First-principles data

At the DFT (r2SCAN) level, the (100) surface of Ca2Al(SO4)2ClF2·4H2O in I4/m (ending in O over O2H2) shows a surface relaxation Δz of the outer O atoms (relative to the slab center, outward positive) of -0.18 Å. According to DFT (r2SCAN), the (111) surface of antiferroelectric NaCN in Pmmn (ending in N over Na) has a surface energy of 0.2 J/m². According to hybrid DFT (HSE06), Mo migration by the interstitial mechanism in ZrSiO4 in I41/amd (zircon-type, charge +6) has an energy barrier for migration along [0 0 1] of 1.40 eV. At the r2SCAN with HSE06 band edges level, interstitial H in CaIn2F8 in C2/m shows a 300 K emission peak width (FWHM) for capture of a VBM hole by the 0 charge state of 0.89 eV. At the DFT (r2SCAN) level, Al and B on each other's sites in SrAl2O(BO3)2 in R-3c (charge: 0) (remark: ends as another defect, in which an exchanged atom lies far from the site that it was given) shows a close anti-site pair energy of 2.09 eV. At the r2SCAN with HSE06 band edges level, an O vacancy (V_O) in As2O5 in P2_12_12_1, No. 19 (Wyck. 4a, frac. coords. 0.1 0.32 0.54) shows a zero-phonon transition energy for hole capture by the q = +1 defect of 2.52 eV, a reorganization energy for hole capture by the q = +1 defect of 1.57 eV, an average vibrational quantum for hole capture by a center of charge +1 of 61 meV, a Huang–Rhys factor (lower bound) for hole capture in the +1 charge state of 25.8, a classical barrier for nonradiative hole capture in charge state +1 of 0.14 eV and a luminescence band maximum for radiative capture of a hole by the defect with charge +1 of 0.95 eV. At the r2SCAN+rVV10 level, the (010) face of CrH16C8O2Br2 in P-1, No. 2 (a half layer of H termination above a half layer of H and HC) shows a local magnetic moment of the topmost Cr atoms of 3.13 μ_B. At the DFT (r2SCAN) level, a dilute Ga solute in ZrCuGe2 in P4/nmm, No. 129 (remark: it replaces Cu; with a chemical potential of -0.12 eV for the replaced atom) shows a solution enthalpy referenced to the pure solute element of -0.27 eV. At the r2SCAN with HSE06 band edges level, Mo on the vanadium site (Mo_V) in zircon-type YVO4 (remark: further charges may be stable) shows a (1+/0) thermodynamic transition level above the valence band edge of 3.51 eV and a (1+/0) thermodynamic transition level below the conduction band edge of 0.98 eV. According to r2SCAN+rVV10, In4Se3S in Pmn2_1, No. 31 has a 1L electron affinity of 3.84 eV, a layer thickness between outermost atomic planes of 6.68 Å, an interlayer d-spacing of the bulk of 9.81 Å and a shortest distance between atoms in adjacent layers of 3.80 Å. At the DFT (r2SCAN) level, the (001) face of Sc8C2N3 in C2/m, No. 12 (3 Sc termination above Sc and, on the other side, N termination above 3 Sc) shows a mean surface energy γ of 1.82 J/m² and a mean direction-averaged surface stress (tensile positive) of -0.5 N/m. According to DFT (r2SCAN), the (100) face of Heusler Pd2HfIn (a half layer of Pd termination above HfIn) has a surface energy of 1.8 J/m².